{"compound": "amorphous InGaZnO4 (cooled at 270 K/ps)", "system": "O atom (bonded to 1 In and 3 Zn; 3.05 Å from the defect) at interstitial H (charge -1; as H on metal; nearest metals Ga at 1.8 Å, Zn at 1.8 Å, Zn at 2.0 Å, Ga at 2.7 Å and In at 3.5 Å)", "method": "LAK on r2SCAN geometries", "remark": "such values missed their lab check; a learned potential made the glass; usually not the lowest form at this charge", "¹⁷O quadrupolar coupling constant C_Q [MHz]": 2.03}